- Fe3Co2Ni (P-3m1): GGA-PBE enthalpy of formation 0.00 eV/atom
- NbTa2Si6 (C222): revTPSS (remark: doubtful: it includes the strain energy of another functional's geometry) enthalpy of formation -0.65 eV/atom
- ordered Zr0.5Hf0.5Si (Pmmm): GGA-PBE enthalpy of formation -0.51 eV/atom
- Ga3Al3PSb5 (P3m1): DFT-LDA enthalpy of formation -0.14 eV/atom